* BN (F4̄3m, cubic), boron antisite on the nitrogen site, charge +3, spin 1/2, about C1 symmetry, nucleus: B with 3 N at 1.48 to 1.60 Å and 1 B at 1.67 Å, 1.67 Å from the atom with the most spin: DD-PBE0 on HSE06 geometries (remark: this charge is never the stable one) ¹¹B isotropic HFCC 36.1 MHz, ¹¹B anisotropic hyperfine constant b (A∥ = a + 2b) 12.4 MHz, atomic spin population (Voronoi partitioning) 0.126 electrons
* Pt at the coincidence interface of Cu(111) with two sheets of graphene, one solute atom per 0.66 nm², matched at 12:13 surface cells, rotated by 16.1°, graphene strained by -1.5% and -1.5%: r²SCAN+rVV10 (remark: not checked against measurements; an idealized interface, with no sites tried inside the graphene) free-surface segregation energy from a substitutional site in bulk Cu (negative if bound) (solute on the graphene fracture surface) 4.98 eV
* surface-hydroxylated α-Al₂O₃(0001) with 15.3 OH_br per nm², etch step *Al + *OH + HF(g) + HF(g) → *Al-F + HF(g) + H2O(g) (HF turning OH into H2O, with a second HF as the proton's relay), lateral cell area of 1.37 nm²: r²SCAN+rVV10 (remark: not checked against measurements; a better way to the gas may need less; a surface atom is also pulled from its site) desorption energy (E_des) of both product molecules 2.32 eV
* the reaction SiH2Cl2* → SiHCl2* + H* on Si-terminated IrSi(011) (axes b < a < c) precovered with 7.6 Si per nm², 1.57 nm² cell: r²SCAN+rVV10//rev-vdW-DF2 (remark: the same calculation in rev-vdW-DF2 missed its lab check on clean surfaces' barriers) ETS − EIS, with the adsorbed reactant as initial state 0.16 eV, transition-state energy referenced to the vapour-phase reactant -0.30 eV, transition-state destabilisation relative to the clean surface, both energies referenced to the gas (positive = less stable) 0.21 eV